First-principles data

Calculations on HfO2:Ga (Pca2₁, 18.8% cation-site substitution, 4.69% of O sites vacant for charge balance) (stress-free, one quasi-random Hf26Ga6O61 cell, single domain, axis 1 the long one and 3 along the polarization as counted from fluorite) with r2SCAN+rVV10 yield an e33 (clamped-ion) of 0.46 C m⁻², an internal-relaxation part of the piezoelectric stress coefficient e33 of -1.84 C m⁻² and a clamped-ion elastic modulus C33 of 426 GPa.

Calculations on the gas-phase DEA reaction GaFBr2 + e⁻ → GaBr2⁻ + F with ωB97M-V//ωB97X-D3(BJ) (remark: not checked against measurements) yield a thermodynamic threshold (T = 0 K) of 1.92 eV.

Calculations on Gd_Ti in anatase (TiO2) with r2SCAN with HSE06 band edges (remark: a further charge may be stable; this method missed its lab check) yield an only thermodynamically stable charge state of -1 e.

Calculations on an O atom (bonded to 4 In; 3.47 Å from the defect) at interstitial H (charge -1; as H on metal; nearest metals In at 1.9 Å, In at 2.0 Å, Ga at 2.8 Å, Ga at 3.0 Å and In at 3.1 Å) in amorphous In-Ga-Zn oxide (In:Ga:Zn = 10:1:1) with DFT-r2SCAN (remark: not checked against measurements; a learned potential made the glass; usually not the lowest form at this charge; without the cell's charged background, about 0.2 eV higher per unit of positive charge; with the core hole its sign may differ) yield an O 1s XPS binding energy shift (initial-state approximation) referenced to the mean of all O sites in the defect-free film of 0.23 eV and an initial-state O 1s core-level binding energy shift relative to the same atom in the defect-free structure of -0.03 eV.

With DFT-HSE06, we obtain for one extra H2O molecule (intact or dissociated into two OH groups) in amorphous In-Ga-Zn-O (In:Ga:Zn = 2:1:3) (at a site beside a void where it rests at charge 0 as two hydroxyls, with O bonded to Ga at 2.02 Å, In at 2.12 Å, and O bonded to Ga at 1.89 Å, Zn at 2.06 Å, In at 2.43 Å, Fermi level at the conduction band minimum, against water vapour) (remark: a learned potential made the glass; not checked against measurements, and a related check on crystals missed; without dispersion; one site in one model) a formation energy in charge state 0 of -0.86 eV.

Calculations on anti-site disordering in Al3Ir (P6_3/mmc) (long-range order parameter 0.00, where 1 is ordered and 0 random) with LDA on PBEsol geometries (remark: the perfect host distorts too; the lattice partly rebuilt itself on relaxing; a cell changed shape, which a film might not allow; not fully relaxed) yield an electronic density of states at the Fermi energy, N(EF) of 0.30 states/(eV atom) and an energy per atom relative to the perfect crystal of 0.219 eV/atom.

Calculations on a nearest-neighbor Ti_Si–Si_C pair in 4H-SiC (4H polytype, charge -1, Cs but nearly C3v symmetry) with RPBE at r2SCAN's lattice yield a ⟨d(Si–Si)⟩ over 3 Si neighbors of the defect Si of 2.179 Å.

With r2SCAN+rVV10//rev-vdW-DF2, we obtain for an adlayer of atomic Si on Si/Ti-terminated C54-TiSi2(131) (axes a < b < c) (1.11 nm² cell) (remark: not checked against measurements) a mean formation energy per adsorbate at 0.9 per nm², against SiH4(g) and H2(g) of -0.80 eV, a mean formation energy per adsorbate at 2.7 per nm², against SiH4(g) and H2(g) of -0.74 eV, a mean formation energy per adsorbate at 8.1 per nm², against SiH4(g) and H2(g) of -0.31 eV, a mean formation energy per adsorbate at 10.9 per nm², against SiH4(g) and H2(g) of -0.31 eV, a mean formation energy per adsorbate at 13.6 per nm², against SiH4(g) and H2(g) of -0.29 eV and a mean formation energy per adsorbate at 16.3 per nm², against SiH4(g) and H2(g) of -0.16 eV.

Calculations on Ta (Im-3m) (under a constant hydrostatic pressure of 4 GPa, in tension along [111], other stresses relaxed, stress and strain counted from the hydrostatic state) with DFT-r2SCAN (remark: the structure may change to another form before the highest stress) yield a stiffness of the softest long-wavelength acoustic mode at a tensile strain of 20% of 23.3 GPa.

Calculations on Sb_Al in alpha-Al2O3 (R-3c) (net spin 1 μB at charge -1 and 0 μB at charge -2) with DD-r2SCAN yield a charge-state transition level (-1/-2) referenced to the VBM of 8.07 eV and a charge-state transition level (-1/-2) under the CBM of 2.08 eV.

Calculations on the N2 adsorbate on Ni(111) with optB88-vdW//rev-vdW-DF2 (remark: the same calculation in rev-vdW-DF2 missed its lab check) yield an Ead (negative = bound) of -0.53 eV and a formation energy relative to NH3(g) and H2(g) of 1.01 eV.

Calculations on SiCl2F adsorbed on Si-terminated NiSi2(111) with r2SCAN+rVV10//rev-vdW-DF2 (remark: the same calculation in rev-vdW-DF2 missed its lab check) yield a formation energy relative to HF(g), SiH4(g), HCl(g) and H2(g) of -3.89 eV.

With HSE06 + transition-state theory with r2SCAN prefactors, we obtain for H_i defect in amorphous In-Ga oxide, cation ratio In:Ga = 1:1 (mean over sites) (remark: a learned potential made the glass; not checked against measurements) a log₁₀ Γ (Γ in s⁻¹), minimum-barrier O-to-O proton hop, charge +1, T = 100 °C of 4.3, a log₁₀ Γ (Γ in s⁻¹), minimum-barrier O-to-O proton hop, charge +1, T = 250 °C of 6.8 and a log₁₀ Γ (Γ in s⁻¹), minimum-barrier O-to-O proton hop, charge +1, T = 400 °C of 8.0.

Calculations on substitutional S on Si sites at the MoSi2(110)/TiN(111) interface (tetragonal MoSi2, N-terminated TiN) (substituting on the most open Si site, one solute atom per 0.71 nm², matched at 4:9 surface cells, rotated by 0.1°, TiN strained by 0.9% and 0.6%) with DFT-r2SCAN (remark: not checked against measurements; an idealized interface, with no sites tried inside the TiN) yield a segregation energy from substitutional solution in the MoSi2 bulk (negative when the solute is bound) of -1.77 eV.

With TASK on r2SCAN geometries, we obtain for aluminum-doped 3C-SiC (F-43m) with [Al_Si] = 4.5×10²⁰ cm⁻³ (0.926% of that sublattice) (periodic array of neutral dopants, at the undoped r2SCAN lattice, no spin-orbit coupling) (remark: not checked against measurements) a VBM energy of the doped crystal relative to the pristine VBM, after alignment at the host cores of 0.046 eV, a remaining spectral weight at the top of the valence band of 92 %, an atom-projected weight of Al at the valence band edge EV of 1.1 %, a CBM energy of the doped crystal relative to the pristine CBM, after alignment at the host cores of 0.025 eV, a spectral weight retained by the conduction band edge of 100 % and an Al character at the bottom of the conduction band of 0.4 %.

With harmonic transition-state theory on r2SCAN+rVV10//rev-vdW-DF2, we obtain for the decomposition of surface-bound CH3CHO to surface-bound CH3CO and hydrogen adatom on W(110) (remark: the same calculation in rev-vdW-DF2 missed its lab check on barriers) a base-10 logarithm of the forward reaction rate constant in s⁻¹ at 200 °C of 11.8, a base-10 logarithm of the forward reaction rate constant in s⁻¹ at 300 °C of 12.1, a base-10 logarithm of the forward reaction rate constant in s⁻¹ at 400 °C of 12.3, a log10 of the site-normalized backward rate constant in s⁻¹ at unit coverages, 300 °C of 4.3 and a log10 of the reaction probability per incident gas molecule at 300 °C of 0.0.

With PBEsol on HSE06 geometries, we obtain for a regular Si-Si bond with added H (charge -1; 1.6 Å into the Si from the interface; nearest its centre are Si at 1.0 Å, H at 1.2 Å and Si at 1.6 Å) in a stack of SiO2 on Si(001) (model 2) (remark: atoms' shifts narrowly missed their lab check; one small model of the interface) a change in initial-state O 1s binding energy caused by the defect at one atom 3.1 Å from its centre of -0.38 eV, a change in initial-state Si 2p binding energy caused by the defect at one atom 3.2 Å from its centre of -0.43 eV, a defect-induced Si 2p BE shift without final-state effects (mean of 2 atoms 3.3 Å from the defect center) of -0.38 eV, a change in initial-state Si 2p binding energy caused by the defect at one atom 3.4 Å from its centre of -0.40 eV, a change in initial-state Si 2p binding energy caused by the defect at one atom 3.8 Å from its centre of -0.56 eV and a change in initial-state O 1s binding energy caused by the defect at one atom 4.0 Å from its centre of -0.29 eV.

Calculations on gaseous HfO(OH)2 (name: dihydroxooxohafnium) with CCSD(T)//ωB97X-D3(BJ) (remark: not checked against measurements) yield an ionisation energy (vertical) of 10.41 eV, an adiabatic ionization potential of 9.27 eV, an electron affinity (vertical) of 1.25 eV, an EA_adiab of 1.42 eV and an E(neutral) − E(anion) at the anion's equilibrium geometry of 1.51 eV.

With HSE06-D3(BJ)//r2SCAN+rVV10, we obtain for the reaction O-ZnEt* + O3 → O-Zn(OOOEt)* (oxidant's insertion; following O-H* + ZnEt2 → O-ZnEt* + C2H6; the grafted Zn is bonded to one O and one OH of the surface) on wurtzite ZnO(0001) with a bridging hydroxyl coverage of 5.6 OH/nm² (1.08 nm² cell) (remark: not checked against measurements; the polar slab has an unscreened field) a reaction energy from separated reactants to product of -3.14 eV.

With DFT-r2SCAN, we obtain for the (001) surface of HfSi2 (Cmcm) (C49 structure, axes c < a < b, 18.2 Å slab, relaxed in the 1×1 cell, cut between atomic planes 1.82 Å apart, with Hf and Si outermost on both sides, for the Hf atom 1.88 Å below the outermost atom) an atomic displacement along the outward surface normal from the bulk-truncated position of 0.08 Å, an in-plane shift Δr∥ from the bulk lattice site of 0.06 Å, a partial charge from Bader analysis of 1.48 e and a minimum Hf-Si distance of 2.714 Å.

Calculations on ZrO2:Ga (Pca2₁, 6.25% cation-site substitution, 1.56% of O sites vacant for charge balance) (stress-free, one quasi-random Zr30Ga2O63 cell, lowest unconstrained path found for polarization reversal in 32 formula units) with DFT-PBEsol (remark: not checked against measurements) yield a ferroelectric switching barrier of 24.3 meV per formula unit.

With a collision-limit estimate on PBE0-D3(BJ), we obtain for the gas-phase reaction AsPh3 → AsPh2 + Ph (remark: not checked against measurements) an upper limit of log10 k∞ (k∞ in s⁻¹) at 200 °C of -12.6, an upper limit of log10 k∞ (k∞ in s⁻¹) at 300 °C of -6.8 and an upper limit of log10 k∞ (k∞ in s⁻¹) at 400 °C of -2.7.

Calculations on the open ledge with line direction [1-100] on the (0001)-oriented surface of Ru (P6_3/mmc) (unreconstructed, one layer high, from the vicinal (1 1 -2 11) surface with terraces 7.4 Å wide, mean of two alternating steps, mean over the Ru atoms with 8 neighbours within 3.15 Å) with DFT-PBEsol yield a z − z_bulk (z along the outward normal of the vicinal surface) of -0.11 Å, a mean bond-length relaxation (d − d_bulk)/d_bulk of -1.9 % and a centre of gravity of the occupied d states referenced to the Fermi energy of -2.70 eV.

Calculations on N on O's site in amorphous InGaZnO4 of low density (4.75 g/cm³) (mean over sites) with DD-PBE0 (remark: a learned potential made the glass; not checked against measurements, and a related check on crystals missed; a single hole may be bound too weakly) yield a correlation energy U including structural relaxation of 0.66 eV.